DFT results

crystal  symmetry  system  method  result
LaYAl$_2$O$_6$ (lanthanum yttrium aluminum oxide)  No. 121  +1.6% uniaxial strain along [100], other dimensions held  r2SCAN  directionally averaged hole effective mass (harmonic mean) 1.088 mₑ
zirconium(IV) silicate (ZrSiO$_4$)  No. 216  -1.5% biaxial strain in the (110) plane  GW (G0W0@PBEsol)  computed lowest direct bandgap 7.153 eV
Ba2Ni5Ge4  C2/m  +1.6% biaxial strain in the (010) plane, other dimensions held  r2SCAN  density of states N(E) averaged over approximately E$_F$ ± 0.4 eV 0.564 states/eV per atom; E$_{strained}$ − E$_{unstrained}$ 4.862 meV atom⁻¹; mean in-plane stress σ$_∥$ (positive = tensile) 2.538 GPa
ordered Hf$_{0.25}$Zr$_{0.75}$N  No. 12  +0.8% uniaxial strain along [010]  SevenNet-0 (machine-learned potential)  E$_{strained}$ − E$_{unstrained}$ 0.561 meV atom⁻¹; uniaxial stress σ (positive in tension) 1.846 GPa
ordered Ga$_2$P$_{0.5}$Sb$_{0.5}$Bi  No. 121  at 1.5 GPa  PET-MAD-S 1.6+D3(BJ) (machine-learned potential)  volume per atom 26.7 Å³ per atom
Co$_3$Fe intermetallic  No. 221  -  r2SCAN  density of states N(E) averaged over approximately E$_F$ ± 0.2 eV 0.586 states/eV per atom; Fermi velocity averaged over the Fermi surface 4.739 10⁵ m/s; spin polarization near the Fermi level -57.88 %; largest on-site spin moment 2.870 μ_B
molybdenum(IV) telluride (MoTe$_2$)  -  two-dimensional crystal  PW91  E$_{vac}$ − E$_{VBM}$ 4.93 eV
CdZn5P4  P-42m  -  PET-OMat-S (machine-learned potential)  lowest ω$_{opt}$(Γ) (< 0 if imaginary) -58.74 cm^-1